Simulation summary

Task: estimate the HSE06-D3//r2SCAN+rVV10 result for WCl5 on the Si(100)-(2×1):F surface, one F on every dimer atom (adsorbed without dissociation, 0.85/nm²) (remark: not checked against measurements).
Answer: adsorption energy (negative if bound) -0.77 eV